{"compound": "monoclinic In3Ga3P2Sb4", "space_group": "Cm", "system": "Sb_{Ga}^{×} center (next to 2 P and 2 Sb), 36-atom supercell", "method": "DFT-r2SCAN", "mean radial displacement of the defect's first coordination shell (positive outward) [Å]": 0.204, "maximum host-atom displacement [Å]": 0.332}